Computed values

With HSE06@PBE, we obtain for a freestanding sheet of BiSb3Se2Te4 (+1% uniaxial strain along the shortest lattice vector) a calculated band gap of 0.99 eV.